First-principles data

PtAl [P2₁3], unsupported (100) film with a thickness of 1.46 nm, made, 12 atomic layers, both surfaces Al/Pt-terminated and cleaved 0.92 Å above the next Al/Pt layer by DFT-r2SCAN -> density of states at the Fermi level 0.174 states/(eV atom)
gold [Fm3̄m], unsupported (100) film with a thickness of 0.62 nm, made, 3 ML thick by RPBE on rescaled r²SCAN geometries -> density of states at the Fermi level 0.319 states/(eV atom)
amorphous Rh65B35, melt-quenched by LDA on PBEsol geometries (remark: not fully relaxed; a learned potential made the glass) -> density of states at the Fermi level 0.82 states/(eV atom)
tantalum carbide [Fm3̄m], random substitution of carbon by sulfur, 24% of C sites, equivalent to 12.0 per 100 total lattice sites by LDA on PBEsol geometries -> density of states at the Fermi level 0.36 states/(eV atom)
platinum [Fm3̄m], unsupported (111) film with a thickness of 1.81 nm, made, 8 ML thick by PBEsol + non-self-consistent spin-orbit coupling -> density of states at the Fermi level 1.80 states/(eV atom)
MoP [P-6m2], free-standing 3.02 nm thick (0001) film, 19 atomic layers, both faces P-terminated by DFT-r2SCAN -> density of states at the Fermi level 0.425 states/(eV atom)
NiAl [Pm-3m], free-standing 0.61 nm diameter [110] nanowire, 10 atoms per repeat, as Al5Ni5 by RPBE on rescaled r²SCAN geometries (remark: functionals differ widely on its moments; its moments gain little, and may vanish with more k-points) -> density of states at the Fermi level 0.989 states/(eV atom)
cobalt monosilicide [P2₁3], unsupported (100) film with a thickness of 0.66 nm, made, 12 atomic layers, both surfaces Co/Si-terminated and cleaved 1.32 Å above the next Co/Si layer by DFT-r2SCAN (remark: magnetic here, unlike the bulk, perhaps spuriously; functionals differ widely on its moments) -> density of states at the Fermi level 0.369 states/(eV atom)
ruthenium [P6₃/mmc], O atoms randomly occupying interstitial sites, 12.0 for every 100 atomic sites of the perfect crystal by r²SCAN on PBEsol geometries -> density of states at the Fermi level 0.78 states/(eV atom)
titanium nitride [Fm3̄m], unsupported (110) film with a thickness of 0.45 nm, made, 3 ML thick by DFT-r2SCAN -> density of states at the Fermi level 0.512 states/(eV atom)
ruthenium aluminide [Pm3̄m], random substitution of aluminum by molybdenum, 12% of Al sites, equivalent to 6.1 per 100 total lattice sites by DFT-PBEsol -> density of states at the Fermi level 0.66 states/(eV atom)
rhodium aluminide [Pm3̄m], N atoms randomly occupying interstitial sites, 11.8 for every 100 atomic sites of the perfect crystal by r²SCAN on PBEsol geometries (remark: a cell changed shape, which a film might not allow; not fully relaxed) -> density of states at the Fermi level 0.31 states/(eV atom)
iridium [Fm3̄m], unsupported (110) film with a thickness of 1.09 nm, made, 8 atomic layers thick, top surface covered by an ordered chlorine overlayer at 9.5 atoms nm⁻² by PBEsol + non-self-consistent spin-orbit coupling on rescaled r²SCAN geometries (remark: functionals differ widely on its moments) -> DOS at E_F per conductor atom 1.25 states/(eV atom)
niobium phosphide [I4₁md], freestanding nanowire (growth direction [100], diameter 0.78 nm), wire stoichiometry Nb₅P₅, 10 atoms in the 1D unit cell by PBEsol + non-self-consistent spin-orbit coupling on rescaled r²SCAN geometries -> density of states at the Fermi level 0.441 states/(eV atom)
PtSi [Pnma], antisite disorder, long-range order parameter 0.90, where 1 is ordered and 0 random by DFT-PBEsol (remark: the perfect host distorts too) -> density of states at the Fermi level 0.26 states/(eV atom), excess energy per atom over the defect-free crystal 0.083 eV/atom
rhodium [Fm3̄m], unsupported (111) film with a thickness of 0.66 nm, made, 3 atomic layers thick, top surface covered by an ordered chlorine overlayer at 8 atoms nm⁻² by PBEsol on rescaled r²SCAN geometries -> DOS at E_F per conductor atom 1.47 states/(eV atom)
MoSi2 [I4/mmm], randomly placed Mo vacancies, 5.8 per 100 lattice sites, or 17% of the Mo sites by DFT-PBEsol -> density of states at the Fermi level 0.11 states/(eV atom)
palladium silicide [P6̄2m], unsupported (112̄0) film with a thickness of 0.65 nm, made, thickness: 10 atomic layers, non-equivalent faces, top termination: Pd, cut 0.44 Å above the next Pd layer by PBEsol + non-self-consistent spin-orbit coupling on rescaled r²SCAN geometries -> density of states at the Fermi level 0.334 states/(eV atom)
amorphous phase of Mo₅₄Si₃₆C₁₀, generated by melt quenching by r²SCAN on PBEsol geometries (remark: a learned potential made the glass) -> density of states at the Fermi level 0.53 states/(eV atom)
CuAl2 [I4/mcm], free-standing 1.41 nm thick (110) film, 13 atomic layers, both faces Al-terminated and cut 1.35 Å above the next Al layer by RPBE on rescaled r²SCAN geometries -> density of states at the Fermi level 0.362 states/(eV atom)
tantalum [Im3̄m], unsupported (110) film with a thickness of 1.4 nm, made, 6 ML thick by DFT-r2SCAN -> density of states at the Fermi level 1.18 states/(eV atom)
titanium aluminide [P4/mmm], randomly located titanium vacancy defects (V_Ti), 24% of Ti sites, equivalent to 11.8 per 100 total lattice sites by r²SCAN on PBEsol geometries (remark: the lattice partly rebuilt itself on relaxing; a cell changed shape, which a film might not allow; not fully relaxed) -> density of states at the Fermi level 0.69 states/(eV atom)
tungsten disilicide [I4/mmm], unsupported (110) film with a thickness of 0.68 nm, made, 3 atomic layers thick, top surface covered by an ordered chlorine overlayer at 5.6 atoms nm⁻² by PBEsol on rescaled r²SCAN geometries -> DOS at E_F per conductor atom 0.970 states/(eV atom)
IrAl [Pm3̄m], unsupported (110) film with a thickness of 1.48 nm, made, 7 ML thick by DFT-r2SCAN -> density of states at the Fermi level 0.236 states/(eV atom)
TiSi2 [Fddd], free-standing 2.34 nm thick (001) film, with a the shortest axis and c the longest, 11 atomic layers by RPBE on rescaled r²SCAN geometries -> density of states at the Fermi level 0.485 states/(eV atom)
TaAs [I41md], free-standing 0.6 nm diameter [110] nanowire, 8 atoms per repeat, as Ta4As4 by PBEsol on rescaled r²SCAN geometries (remark: partly reconstructed from the ideal cut) -> density of states at the Fermi level 0.340 states/(eV atom)
cobalt [P6₃/mmc], C atoms randomly occupying interstitial sites, 12.0 defects per 100 lattice sites, initialized ferromagnetically by DFT-PBEsol -> density of states at the Fermi level 0.92 states/(eV atom)
amorphous phase of Al₃Li, generated by melt quenching by DFT-PBEsol (remark: a learned potential made the glass) -> density of states at the Fermi level 0.37 states/(eV atom), energy above the Pm-3m crystal 0.103 eV/atom
cobalt aluminide [Pm3̄m], unsupported (111) film with a thickness of 0.41 nm, made, 5 atomic planes, top and bottom surfaces terminated by aluminum by DFT-PBEsol -> density of states at the Fermi level 1.89 states/(eV atom)
scandium trialuminide [Pm3̄m], unsupported (111) film with a thickness of 0.71 nm, made, 3 atomic layers thick, top surface covered by an ordered hydrogen overlayer at 3.5 atoms nm⁻² by RPBE on rescaled r²SCAN geometries -> DOS at E_F per conductor atom 0.412 states/(eV atom)
amorphous phase of Ru₆₅B₃₅, generated by melt quenching by r²SCAN on PBEsol geometries (remark: a learned potential made the glass) -> density of states at the Fermi level 0.69 states/(eV atom)
TaP [I41md], free-standing 0.77 nm diameter [110] nanowire, 14 atoms per repeat, as Ta7P7 by DFT-r2SCAN (remark: partly reconstructed from the ideal cut) -> density of states at the Fermi level 0.483 states/(eV atom)